| crystal | symmetry | system | method | remark | result |
|---|---|---|---|---|---|
| regular Si-O bond near the interface of SiO2 on the polar faces of 4H-SiC | - | 1.7 Å into the amorphous SiO2 from interface 1, the Si face, (0001), of 4H-SiC against SiO2, total charge 0, reaction: Si-O + H2 → Si-H + H-O | RPBE | one path at one site in one model; not checked against measurements | E<sub>IS</sub> relative to neutral site + H<sub>2</sub>(g) 1.11 eV; saddle-point energy relative to the neutral site and H<sub>2</sub> at infinite separation 3.81 eV; E<sub>FS</sub> − E(site⁰) − E(H<sub>2</sub>, gas) 2.78 eV |
| e + Ga(OH) → Ga+ + OH- + e (ion-pair production, gas phase) | - | - | PBE0-D3(BJ)//ωB97X-D3(BJ) | not checked against measurements | E<sub>th</sub> (thermochemical, 0 K) 9.00 eV |
| β-Si<sub>3</sub>N<sub>4</sub> | - | native Si interstitial (Si<sub>i</sub>), charge -3, spin 1/2, about C3h symmetry, nucleus: Si with 3 Si at 2.34 Å, part of the defect and with the most spin | PBEsol on HSE06 geometries | the isotropic part lacks core polarization | isotropic hyperfine interaction with the ²⁹Si nucleus -44.2 MHz; A<sub>dip</sub>(²⁹Si) (A∥ = A<sub>iso</sub> + 2A_dip) -67.0 MHz |
| diamond-cubic Ge | - | substitutional W atom (WGe), neutral, 2 unpaired electrons, 1e20 defects/cm³, 300 K, relaxation-time approximation | PBEsol (partly with r2SCAN force constants) + T-matrix and Boltzmann transport | the same calculation in r2SCAN missed its lab check; leaves out scattering by the defect's spin or reorientation; from a small supercell, whose images affect the defect strongly; the host's gap nearly or wholly closes in this functional | frequency up to which the spectral thermal conductivity integrates to 50% of κ<sub>lat</sub> 0.90 THz; phonon MFP at 50% thermal conductivity accumulation 840 nm |
| hydrogen interstitial in low-density a-InGaZnO<sub>4</sub> with a density of 5.24 g cm⁻³ | - | charge -1, as a hydroxyl whose O is bonded to Zn at 1.97 Å, In at 2.22 Å, In at 2.46 Å, with the next O 1.9 Å from H | r2SCAN meta-GGA | a learned potential made the glass; this method's wavenumbers just missed their lab check | ν_O-H (harmonic) 3558 cm⁻¹; O–H distance 0.975 Å; Bader charge of the hydrogen atom 0.59 e |
| organosilicate glass (SiCOH) with CH3/Si = 2/3 (Si<sub>27</sub>C<sub>18</sub>O<sub>45</sub>H<sub>54</sub> model) | - | reaction Si-O + NH3 → Si-NH2 + H-O of one molecule with one Si-O bond, at one 1.64 Å bond picked for a low transition state, with the attacked Si bonded to 3 O and 1 C, and the leaving O to 2 Si at an angle of 130° to the bond | PBE0-D3(BJ) on r2SCAN+rVV10 geometries | the same calculation in r2SCAN+rVV10 missed its lab check on reaction energies; the glass is a bond-switching model | reaction energy ΔE referenced to the isolated molecule and the bare glass, negative if favorable 0.17 eV |
| clean TiN(100) surface | - | surface Ti atom (bonded to 5 N, and to F of the adsorbate; level with the adsorbate-free surface's top heavy atom; Ti-N 2.08 to 2.18 Å, Ti-adsorbate F 2.07 Å; one of 2 alike) beside intact adsorbed WF6, coverage 0.86 per nm² | PBEsol ΔSCF on r2SCAN+rVV10 geometries | its lab check passed, but had no case like this; its calibration, in a metal, may not carry over | Ti 2p3/2 binding energy (referenced to the Fermi level, calibrated to one measured line) 454.84 eV |
| an isolated pair of neutral Ge and W atoms | - | lowest electronic state found, head-on collision, by centre-of-mass energy | scalar-relativistic CCSD(T) | not checked against measurements; lacks spin-orbit coupling, which matters here | r<sub>min</sub>(E = 1 eV) 1.843 Å; r<sub>min</sub>(E = 3 eV) 1.764 Å; r<sub>min</sub>(E = 10 eV) 1.599 Å; r<sub>min</sub>(E = 100 eV) 1.126 Å |
| tetragonal (P4mm) PbTiO<sub>3</sub>(001) sandwiched between short-circuited Ir(001) electrodes | - | 17 cation planes thick, ending in PbO, fcc Ir strained to fit the film, abrupt single-domain model | TASK on r2SCAN+rVV10 geometries | not checked against measurements | electric field in the film perpendicular to the interfaces (positive in the polarisation direction) 0.5 MV/cm |
| clean Si0.25Ge0.75(001)-2×1 | - | band of the Si-H stretch of SiH bonded to two Cl and Si (one mode per cell) at the reacting site after the step SiH2Cl2(g) → SiHCl2* + H* (at the two atoms of one dimer (bare Si and bare Si)), 2.5 nm² cell | r2SCAN+rVV10 | the product may have lower forms | mean length of the bonds involved in the stretch 1.481 Å; Cartesian force constant of the bonded pair projected onto the bond axis 17.1 eV/Å² |
| AlNi | Pm-3m, No. 221 | neutral Ni-site vacancy (VNi), removed Ni referred to the pure element | PBEsol on rescaled r2SCAN geometries | not checked against measurements | formation enthalpy 1.15 eV |
| gas-phase reaction MoI4 + NH3 → MoI3(NH2) + HI | - | - | CCSD(T)//PBE0-D3(BJ) | not checked against measurements | ΔH<sub>rxn</sub> at 298 K 61.5 kJ mol⁻¹ |
| (Mg, V)-codoped w-AlN with Mg on 8.33% and V on 4.17% of cation sites | - | stress-free, one quasi-random Al42Mg4V2N48 cell | HSE06 hybrid DFT | - | longitudinal acoustic velocity along c (open circuit) 10.53 km s⁻¹ |
| CH<sub>2</sub>CH* dissociation into CH<sub>2</sub>* and CH* on Ru(0001) | - | - | harmonic transition-state theory on RPBE//rev-vdW-DF2 | - | decadic logarithm of the forward rate coefficient in s⁻¹ at 200 °C 3.1; decadic logarithm of the forward rate coefficient in s⁻¹ at 300 °C 5.0; decadic logarithm of the forward rate coefficient in s⁻¹ at 400 °C 6.3; log10 of the site-normalized backward rate constant in s⁻¹ at unit coverages, 300 °C 1.6 |
| gas-phase dissociative electron attachment e⁻ + HfF(NMe2) → HfF⁻ + NMe2 | - | - | B2GP-PLYP-D3(BJ)//ωB97X-D3(BJ) | not checked against measurements | E<sub>th</sub> (thermochemical, 0 K) 3.98 eV |
| beta-RuP<sub>4</sub> | - | - | r2SCAN+rVV10//rev-vdW-DF2 | not checked against measurements | heat of formation (from solid Ru and black phosphorus) -0.54 eV/atom |
| [MoOF<sub>5</sub>(OH)]²⁻(aq) + HF(aq) ⇌ [MoOF<sub>6</sub>]²⁻(aq) + H<sub>2</sub>O | - | - | r2SCAN-D4/SMD//B3LYP-D4 with no outer waters | not checked against measurements, and ωB97M-V/SMD's mean absolute error on binding constants is 8.1 log units | log K<sub>eq</sub> at 25 °C 6.8 |
| V_O near the a-SiO<sub>2</sub>/a-InGaZnO<sub>4</sub> interface, model 2 | - | 1.3 Å into the amorphous InGaZnO4 from interface 2, total charge +2, reaction: H in the O vacancy + H on a nearby anion → the vacancy + H2 | r2SCAN + transition-state theory with a kT/h prefactor | one path at one site in one model; the reactants have a lower arrangement; not checked against measurements | lg(k<sub>f</sub>/s⁻¹), ZPE-corrected, at 125 °C 10.9; lg(k<sub>f</sub>/s⁻¹), ZPE-corrected, at 400 °C 11.9 |
| AlMe2Cl adsorbed on bare α-quartz SiO2(0001), closed by siloxane bridges | - | coverage 0.70 per nm², intact | RPA+rSE@PBEsol//r2SCAN+rVV10 | not checked against measurements; counts from the monomer, though the vapour can be largely dimers | electronic adsorption energy ΔE<sub>ads</sub>, exothermic negative -0.55 eV |
| B in an interstitial site of the (114) symmetric tilt grain boundary about [1-10] in C11b MoSi<sub>2</sub> | - | one solute atom per 0.81 nm² | RPBE | not checked against measurements; the fracture surfaces are metastable | Rice-Wang change in cleavage work per impurity atom (negative when embrittling), impurity at its minimum-energy site on either cleaved surface -0.70 eV |
| reaction Ir(hfac)* + O* → Ir(CF3C(O)CC(CF3)O)* + OH* on Ir(111) | - | hfac: hexafluoroacetylacetonate | optB88-vdW//rev-vdW-DF2 | this method puts whole depositions too far uphill | energy change of the surface reaction, each species adsorbed on its own 0.38 eV |
| breakdown of adsorbed Al(CH<sub>3</sub>CH(CH<sub>2</sub>)CH<sub>3</sub>)2Cl into surface-bound Al(CH<sub>3</sub>CH(CH<sub>2</sub>)CH<sub>3</sub>)Cl and CH<sub>3</sub>CH(CH<sub>2</sub>)CH<sub>3</sub> fragments on the aluminum-terminated (100) face of RuAl | - | - | optB88-vdW//rev-vdW-DF2 | the same calculation in rev-vdW-DF2 missed its lab check | E<sub>a</sub> from the adsorbed reactant 0.76 eV; transition-state level on the energy profile, with the gas-phase reactant as zero -1.36 eV |
| near-interface Zn vacancy with added H in an amorphous Al<sub>2</sub>O<sub>3</sub>/amorphous InGaZn<sub>4</sub>O<sub>7</sub> stack | - | 2.4 Å into the amorphous InGaZn4O7 from interface 1 | HISS | one site in one model; the same calculation in HSE06 missed its lab check | Fermi level above the amorphous InGaZn<sub>4</sub>O<sub>7</sub> VBM at which charge states +1 and -1 have equal formation energy 1.49 eV |
| CaSi | Cmcm | interstitial Si | RPBE | the same calculation in r2SCAN missed its lab check on diffusion in compounds; a lower path may exist | migration barrier along the a axis 0.47 eV; total activation enthalpy of diffusion along [100], ΔH<sub>f</sub> + ΔH<sub>m</sub>, at stoichiometry and 300 °C 2.82 eV; migration barrier along b 0.54 eV; E<sub>f</sub> + E<sub>m</sub> for diffusion along [010], stoichiometric crystal at 300 °C 2.89 eV; migration energy along the c axis 0.26 eV; activation energy for diffusion along c (formation + migration), stoichiometric crystal at 300 °C 2.61 eV |
| Si substituting for Ni at the coincidence interface of NiAl(110) with two sheets of graphene | - | substituting for Ni 1.8 Å from the interface plane, one solute atom per 1.04 nm², matched at 9:20 surface cells, rotated by 30°, graphene strained by 0.8% and -1.2% | r2SCAN+rVV10 | not checked against measurements; an idealized interface, with no sites tried inside the graphene; an atom of the other material was displaced; the solute relaxes over 1 Å off that site | energy of the segregated solute minus that of the solute on a substitutional site in bulk NiAl -1.75 eV |
| a-HfO<sub>2</sub> functionalized with OH at 6.7 groups/nm² | - | O atom (bonded to H and C; donating an H bond to O) of intact adsorbed acetylacetone (enol), coverage 0.84 per nm² | r2SCAN+rVV10 | one small patch, and a learned potential made the glass | oxygen–hydrogen bond length 0.99 Å; oxygen–carbon bond length 1.32 Å; H-to-acceptor separation in the H bond donated to oxygen 1.75 Å; height z (z = 0 at the top heavy atom of the adsorbate-free surface) -0.8 Å |
| gas-phase dissociative ionization e⁻ + StBu → tBu + S⁺ + 2 e⁻ | - | parent molecule: tert-butanethiyl radical | PBE0-D3(BJ)//ωB97X-D3(BJ) | not checked against measurements | E<sub>th</sub> (thermochemical, 0 K) 13.29 eV |
| the aqueous cleavage of the Ge-Si bond of GeH2(SiH3)-SiH3 (a cluster model of SiGe) by HF with H3O⁺ | - | 3 further explicit waters, etchant at 1 mol/L, its parts already together, direct path with no adduct | B3LYP-D4/C-PCM | this method missed its lab check; ωB97M-V's barriers for Ge and SiGe are far above those from measured etch rates | Gibbs energy change at 25 °C on going from the structure at the foot of the ωB97M-V barrier to the one at its top 250.4 kJ mol⁻¹ |
| surface reaction CH<sub>3</sub>CH(CH<sub>3</sub>)NC(CH<sub>3</sub>)O* + O* ⟶ CH<sub>3</sub>C(CH<sub>3</sub>)NC(CH<sub>3</sub>)O* + OH* on the Cu(111) slab | - | - | r2SCAN+rVV10//rev-vdW-DF2 | the same calculation in rev-vdW-DF2 missed its lab check | E<sub>act</sub> vs. separately adsorbed reactants 1.12 eV |
| polar orthorhombic (Pca21) Hf0.5Zr0.5O2 with Ca on 3.12% of the cation sites and compensating vacancies on 1.56% of the O sites | - | clamped to the polar phase's (111) plane at -1% biaxial strain, in its own lowest orientation, one quasi-random Zr16Hf15CaO63 cell | HSE06 on r2SCAN+rVV10 geometries | not checked against measurements | energy above the polar Pca2_1 film 0.0 meV per formula unit |
| gas-phase dissociation Co(acac)3⁺ → Co(acac)2 + acac⁺ (rearranged) | - | acac: acetylacetonato | ωB97M-V//ωB97X-D3(BJ) | not checked against measurements | energy change on dissociation at 0 K 2.58 eV |
| amorphous In-Ga-Zn-O (In:Ga:Zn = 1:3:2) | - | Ga atom (bonded to 4 O at 1.82 to 1.92 Å), defect-free, quenched sample 1 | r2SCAN with semicore states | such values missed their lab check; a learned potential made the glass | C_Q(⁷¹Ga) -16.7 MHz |